Calculated properties

the gas-phase reaction AlH2(iPr-amd) → AlH2(CH3) + CH3CH(CH3)NC(CH3)NCHCH3 (iPr-amd: N,N'-diisopropylacetamidinate) was studied in r2SCAN+rVV10//PBE0-D3(BJ) (remark: the same calculation in ωB97M-V missed its lab check on main-group barriers; the saddle lies below the separated products; a bond opens before this saddle, over an unknown barrier), where its activation enthalpy at 298 K (one step) equals 205.6 kJ/mol. Within PBEsol on HSE06+D3(BJ) geometries, an O dangling bond (backed by one Hf) (charge +1; 2.4 Å into the amorphous HfO2 from the interface; nearest its centre are O at 0.0 Å, O at 1.4 Å and Hf at 2.0 Å) in a stack of amorphous HfO₂ film on a monolayer of MoS₂ (remark: atoms' shifts narrowly missed their lab check; one small model of the interface; atoms move off their sites) is found to have an initial-state Hf 4f binding-energy shift caused by the defect (one atom 3.0 Å from the defect's centre) of 0.08 eV, an initial-state O 1s binding-energy shift caused by the defect (one atom 3.1 Å from the defect's centre) of 0.34 eV, an initial-state Hf 4f binding-energy shift caused by the defect (one atom 3.2 Å from the defect's centre) of 0.25 eV, an initial-state Hf 4f binding-energy shift caused by the defect (one atom 3.3 Å from the defect's centre, the lower in value of 2 sorts there) of 0.04 eV, an initial-state Hf 4f binding-energy shift caused by the defect (one atom 3.3 Å from the defect's centre, the higher in value of 2 sorts there) of 0.40 eV and an initial-state O 1s binding-energy shift caused by the defect (one atom 3.4 Å from the defect's centre, the lower in value of 2 sorts there) of 0.11 eV. Al on free-standing divacancy graphene was studied in r2SCAN+rVV10 (remark: not checked against measurements; a trap on the path costs more to leave; leaving the opening costs more), where its barrier to pass through the sheet from where it lands equals 0.27 eV. the gas-phase protolysis SiH3N(CH3)2 + HCOOH → SiH3OCHO + HN(CH3)2 was studied in transition-state theory with Eckart tunneling on PBE0-D3(BJ)//ωB97X-D3(BJ) (remark: the same calculation in ωB97M-V missed its lab check on rates; overstated, as the saddle lies below the reactants), where its log10 of the rate constant in cm³ molecule⁻¹ s⁻¹ (100 °C, high-pressure limit) equals -10.8, its log10 of the rate constant in cm³ molecule⁻¹ s⁻¹ (200 °C, high-pressure limit) equals -11.7, its log10 of the rate constant in cm³ molecule⁻¹ s⁻¹ (300 °C, high-pressure limit) equals -12.2 and its log10 of the rate constant in cm³ molecule⁻¹ s⁻¹ (400 °C, high-pressure limit) equals -12.6. Within optB88-vdW//r2SCAN+rVV10, trichloro(cyclopentadienyl)hafnium adsorbed on a full inhibitor layer of acetylacetone (enol) (bound by Hacac + NH2* → C5H7O2* + NH3; 3.4 per nm²), less one molecule per cell, on amorphous Si₃N₄ with surface densities of 4.3 NH₂ and 4.3 NH per nm² (1.16 nm² surface unit cell) (remark: not checked against measurements; one patch of a glass that a learned potential made; the slab has a lower form) is found to have a molecular adsorption energy (negative if bound) of -1.14 eV. Within r2SCAN+rVV10, the reaction O-H* + HfCl4 → O-HfCl3* + HCl at a full inhibitor layer of aniline (bound by aniline + OH* → C6H6N* + H2O; 3.9 per nm²), less one molecule per cell, on amorphous Ta₂O₅ surface with an OH density of 4.7 nm⁻² (1.27 nm² surface unit cell) (remark: one patch of a glass that a learned potential made; the slab has a lower form) is found to have a reacting H-Cl distance at the transition state of 1.43 Å, a reacting Hf-O distance at the transition state of 2.04 Å, a reacting O-H distance at the transition state of 1.35 Å and a reacting Hf-Cl distance at the transition state of 3.12 Å. Within ωB97M-V//r2SCAN+rVV10, Hf(NEtMe)4 adsorbed on hydroxylated monoclinic HfO2(-111), with 2.3 terminal OH and 2.3 bridging OH per nm² (coverage 0.76 per nm², intact) (remark: not checked against measurements) is found to have an adsorption energy (negative if bound) of -2.80 eV. A Zn atom (neighbours O at 1.91, 2.02 and 2.03 Å; H at 1.67 Å; nearest metal Zn at 2.86 Å; 1.67 Å from the defect) at an O vacancy holding two H (charge 0; as two H on metals; the missing O was bonded to 1 Ga and 2 Zn; nearest metals Zn at 1.8 Å, Zn at 1.9 Å, Ga at 2.4 Å, Zn at 3.3 Å and Ga at 3.3 Å) in amorphous In-Ga-Zn-O (In:Ga:Zn = 1:1:4) was studied in r2SCAN (remark: not checked against measurements; a learned potential made the glass; with the core hole its sign may differ), where its initial-state Zn 1s binding-energy shift (relative to its element's mean in the defect-free film) equals 0.69 eV and its initial-state Zn 1s binding-energy shift (relative to the same atom without the defect) equals 0.88 eV. Within RPBE//rev-vdW-DF2, Cu(CH3CH(CH2)NC(CH3)NCH(CH3)CH3) adsorbed on Al-terminated θ-CuAl2(001) (remark: the same calculation in rev-vdW-DF2 missed its lab check) is found to have a formation energy (against Cu(s), CH4(g), NH3(g) and H2(g)) of 8.32 eV. Within transition-state theory on r2SCAN+rVV10, one NO molecule in BPSG (Si₂₈B₆P₄O₇₅ model, Si:B:P = 14:3:2) (at one cell's bottleneck, in a ring of 5 Si, 1 B, 1 P and 7 O atoms, centred 2.21 Å from the nearest atom of the undisturbed glass, closest contact N to B 2.52 Å) (remark: not checked against measurements; the glass is a bond-switching model; the search can miss sites where the gas takes an electron or reacts; uncertain by an order of magnitude or more; a real film may be far more permeable) is found to have a log10 of the permeability in mol/(m s Pa) (that cell's, dilute gas, 25 °C) of -22.7, a log10 of the permeability in mol/(m s Pa) (that cell's, dilute gas, 200 °C) of -20.0, a log10 of the permeability in mol/(m s Pa) (that cell's, dilute gas, 400 °C) of -18.5 and a log10 of the permeability in mol/(m s Pa) (that cell's, dilute gas, 900 °C) of -16.9. the aqueous conversion of [HfF(OH)2(H2O)4]⁺ (pentagonal bipyramidal, singlet) to [HfF(OH)2(H2O)5]⁺ (dodecahedral, singlet) (balanced by liquid water) was studied in r2SCAN-D4/SMD//B3LYP-D4 with no outer waters (remark: not checked against measurements), where its standard Gibbs energy change at 25 °C equals 20.8 kJ/mol. Within PBE0-D3(BJ)//ωB97X-D3(BJ), the gas-phase ion-pair formation e⁻ + SiCl3(OMe) → SiCl2(OMe)⁺ + Cl⁻ + e⁻ (remark: not checked against measurements) is found to have a thermochemical threshold energy at 0 K of 8.53 eV.